Task: estimate the B2GP-PLYP-D3(BJ)//ωB97X-D3(BJ) result for the electron-induced dipolar dissociation of gaseous CH2FCF3 into F⁻ and CH2FCF2⁺ (parent molecule: 1,1,1,2-tetrafluoroethane) (remark: not checked against measurements).
Answer: thermochemical threshold energy at 0 K 10.24 eV